Simulation summary

ωB97M-V//ωB97X-D3(BJ) predicts that MoI$_{4}$ + H$_{2}$ → MoH$_{2}$I$_{4}$ (gas phase, oxidative addition) has an Eckart transmission coefficient at 100 °C for the highest-energy transition state of the singlet path of 1, an Eckart transmission coefficient at 200 °C for the highest-energy transition state of the singlet path of 1, an Eckart transmission coefficient at 300 °C for the highest-energy transition state of the singlet path of 1 and an Eckart transmission coefficient at 400 °C for the highest-energy transition state of the singlet path of 1.

ωB97M-V//ωB97X-D3(BJ) gives the gas-phase abstraction Ga(C2H5)3 + F → Ga(CH3CH)(C2H5)2 + HF an Eckart tunneling coefficient of the highest-lying transition state at 100 °C of 1, an Eckart tunneling coefficient of the highest-lying transition state at 200 °C of 1, an Eckart tunneling coefficient of the highest-lying transition state at 300 °C of 1 and an Eckart tunneling coefficient of the highest-lying transition state at 400 °C of 1.

ωB97M-V//ωB97X-D3(BJ) predicts that the gas-phase ligand exchange Ti(N(CH3)2)4 + Al(CH3)2Cl → Ti(N(CH3)2)3Cl + Al(N(CH3)2)(CH3)2 has an Eckart tunneling coefficient of the highest-lying transition state at 100 °C of 1, an Eckart tunneling coefficient of the highest-lying transition state at 200 °C of 1, an Eckart tunneling coefficient of the highest-lying transition state at 300 °C of 1 and an Eckart tunneling coefficient of the highest-lying transition state at 400 °C of 1.

ωB97M-V//ωB97X-D3(BJ) gives the gas-phase ligand exchange PtF6 + BCl3 → PtClF5 + BCl2F an Eckart tunneling coefficient of the highest-lying transition state at 100 °C of 1, an Eckart tunneling coefficient of the highest-lying transition state at 200 °C of 1, an Eckart tunneling coefficient of the highest-lying transition state at 300 °C of 1 and an Eckart tunneling coefficient of the highest-lying transition state at 400 °C of 1.

ωB97M-V//ωB97X-D3(BJ) gives the gas-phase silylation HfI4 + SiHCl3 → Hf(SiCl3)I3 + HI an Eckart tunneling coefficient of the highest-lying transition state at 100 °C of 1, an Eckart tunneling coefficient of the highest-lying transition state at 200 °C of 1, an Eckart tunneling coefficient of the highest-lying transition state at 300 °C of 1 and an Eckart tunneling coefficient of the highest-lying transition state at 400 °C of 1.

ωB97M-V//ωB97X-D3(BJ) gives the gas-phase protolysis Zr(NH2)Cl3 + NH3 → Zr(NH2)2Cl2 + HCl an Eckart tunneling coefficient of the highest-lying transition state at 100 °C of 1, an Eckart tunneling coefficient of the highest-lying transition state at 200 °C of 1, an Eckart tunneling coefficient of the highest-lying transition state at 300 °C of 1 and an Eckart tunneling coefficient of the highest-lying transition state at 400 °C of 1.

ωB97M-V//ωB97X-D3(BJ) predicts that the metathesis reaction BHBr$_{2}$ + SiH$_{4}$ → BH$_{2}$Br + SiH$_{3}$Br in the gas phase has an Eckart tunneling coefficient of the highest-lying transition state at 100 °C of 1.1, an Eckart tunneling coefficient of the highest-lying transition state at 200 °C of 1, an Eckart tunneling coefficient of the highest-lying transition state at 300 °C of 1 and an Eckart tunneling coefficient of the highest-lying transition state at 400 °C of 1.

ωB97M-V//ωB97X-D3(BJ) predicts that the gas-phase abstraction Rh(acac)(cod) + CH3 → Rh(CH3C(O)CHC(CH2)O)(cod) + CH4 (acac: acetylacetonate, cod: 1,5-cyclooctadiene) has an Eckart tunneling coefficient of the highest-lying transition state at 100 °C of 7.6, an Eckart tunneling coefficient of the highest-lying transition state at 200 °C of 3.3, an Eckart tunneling coefficient of the highest-lying transition state at 300 °C of 2.2 and an Eckart tunneling coefficient of the highest-lying transition state at 400 °C of 1.8.